Calculated properties

We ran PBE+D3(BJ) on trigonal Zr$_{2}$S$_{3}$Se [P3m1] (at the lattice parameters of Mo$_{2}$S$_{3}$Se) and found that its mean density of states in a window of roughly ±0.2 eV centred on E$_{F}$ is 0.539 states/eV per atom.
When cubic HgZn$_{2}$Sn [F-43m] is calculated with DFT (r2SCAN), the mean density of states in a window of roughly ±0.2 eV centred on E$_{F}$ is 0.362 states/eV per atom and the mean Fermi velocity ⟨v$_{F}$⟩ is 11.79 10⁵ m/s.
When trigonal PtPdSi [P3m1] (at the lattice parameters of PtNiSi) is calculated with vdW-DF2, the mean density of states in a window of roughly ±0.2 eV centred on E$_{F}$ is 0.285 states/eV per atom.
When TaNbSe5 [Pm] is calculated with DFT (r2SCAN), the mean density of states in a window of roughly ±0.2 eV centred on E$_{F}$ is 0.589 states/eV per atom.
We ran DFT-PBE on monoclinic VNbAl$_{6}$ [C2/m] (under 8 GPa) (remark: doubtful) and found that its mean density of states in a window of roughly ±0.2 eV centred on E$_{F}$ is 0.153 states/eV per atom.
We ran DFT (LDA) on rutile PtO2 [P42/mnm] and found that its mean density of states in a window of roughly ±0.2 eV centred on E$_{F}$ is 0.491 states/eV per atom.
We ran DFT-PBEsol on cubic NiCdCuAl [F-43m] (at the lattice parameters of NiPtCuAl) and found that its mean density of states in a window of roughly ±0.2 eV centred on E$_{F}$ is 0.357 states/eV per atom, its mean Fermi velocity ⟨v$_{F}$⟩ is 8.898 10⁵ m/s and its max. atomic spin moment m$_{s}$ is 0.000 Bohr magnetons.
We ran r2SCAN+SOC on α-elemental tin (biaxial ε$_{∥}$ = +0.75%, (001) plane) and found that its mean density of states in a window of roughly ±0.2 eV centred on E$_{F}$ is 0.043 states/eV per atom.
We ran DFT-PBEsol on MAX-phase Mo$_{2}$GaC (uniaxially strained by -1.6% along [1-100]) and found that its mean density of states in a window of roughly ±0.2 eV centred on E$_{F}$ is 0.545 states/eV per atom, its ΔE vs. the undeformed cell is 2.132 meV per atom and its applied uniaxial stress (σ > 0 for tension) is -3.468 GPa.
We ran DFT-PBEsol on orthorhombic Ni$_{2}$W$_{3}$ [Immm] and found that its mean density of states in a window of roughly ±0.2 eV centred on E$_{F}$ is 0.704 states/eV per atom.
When CuZnSSe [P3m1] (+2% biaxial strain in the (10-10) plane) is calculated with WC, the mean density of states in a window of roughly ±0.2 eV centred on E$_{F}$ is 0.492 states/eV per atom and the mean Fermi velocity ⟨v$_{F}$⟩ is 3.783 10⁵ m/s.
We ran MS2 on a two-dimensional crystal of TaMo$_{2}$S$_{4}$TeSe and found that its mean density of states in a window of roughly ±0.2 eV centred on E$_{F}$ is 0.353 states/eV per atom.